| Crystal | Space group | Theory | Result |
|---|---|---|---|
| Na2(BF4)F | #141 | r2SCAN shifted to the HSE06 gap | onset of direct absorption at 1 per μm 8.71 eV; calculated onset above band gap 0.04 eV; onset of direct absorption at 10 per μm 11.12 eV; direct absorption at 589 nm 0.00 per μm; efficiency of an ideal solar cell 0.5 μm thick by direct absorption 0.0 % |
| monoclinic rubidium dichromate | #14 | r2SCAN shifted to the HSE06 gap | onset of direct absorption at 1 per μm 4.35 eV; calculated onset above band gap 0.00 eV; onset of direct absorption at 10 per μm 4.40 eV; direct absorption at 589 nm 0.00 per μm; efficiency of an ideal solar cell 0.5 μm thick by direct absorption 0.0 % |
| CaLaNiFeO6 | #7 | r2SCAN+U | elastic constant (C44) 83.4 GPa; elastic constant (C55) 86.6 GPa; elastic constant (C66) 74.5 GPa; elastic constant (C15) -1.1 GPa; elastic constant (C25) 2.3 GPa; elastic constant (C35) -4.2 GPa |
| Ta2Ru3Ge | #123 | r2SCAN | field gradient Vzz (Ta) 10.3 ×10²¹ V/m²; field gradient's asymmetry (Ta) 0.00; quadrupole coupling size (Ta) 788 MHz; highest NQR line (Ta) 169 MHz; field gradient Vzz (Ge) -3.92 ×10²¹ V/m²; field gradient's asymmetry (Ge) 0.01 |
| Bi2OS2 | #12 | r2SCAN shifted to the HSE06 gap+SOC | calculated onset above band gap 0.13 eV; onset of direct absorption at 10 per μm 2.41 eV; direct absorption at 589 nm 5.3 per μm; efficiency of an ideal solar cell 0.5 μm thick by direct absorption 26.7 % |
| CsInBrCl | #160 | r2SCAN+rVV10 shifted to the HSE06 gap | refractive index at long wavelengths 1.90; electronic permittivity 3.62; refractive index at 589 nm 1.98; birefringence at long wavelengths 0.027; birefringence at 589 nm 0.034; Abbe number 17 |
| CsK2I3 | #71 | r2SCAN+rVV10 | electron density of states mass 0.35 m_e; effective density of conduction states at 300 K 5.2e+18 per cm³; distance to the next conduction band 1.08 eV; hole mass 2.6 m_e; hole density of states mass 3.2 m_e; effective density of valence states at 300 K 1.4e+20 per cm³ |
| Sc3ZrRh4 | #166 | r2SCAN | unscreened plasma energy of free electrons 4.95 eV; least unscreened plasma energy over polarisations 4.88 eV; lowest plasmon 11.13 eV; plasmonic quality −ε1/ε2 at 633 nm 0.29; sunlight absorbed by an opaque piece 44 %; daylight through a 10 nm film 42 % |
| Na2YBiS4 | #10 | r2SCAN shifted to the HSE06 gap+SOC | refractive index at 589 nm (nearly perpendicular to the ab plane) 2.68; refractive index at 589 nm (at 6° from a) 3.01; refractive index at 589 nm (along b) 3.02 |
| La6RhSb2 | #189 | r2SCAN+rVV10 | mean Bader basin volume (La) 27.9 Å³; mean Bader basin volume (Rh) 31.1 Å³; mean Bader basin volume (Sb) 39.8 Å³ |
| ordered Hf4.5Ti0.5In | #123 | r2SCAN | volume 21.4 Å³ per atom |
| Ca2BiMnO6 | #36 | r2SCAN+U | elastic constant (C44) 36.6 GPa; elastic constant (C55) 33.2 GPa; elastic constant (C66) 15.3 GPa |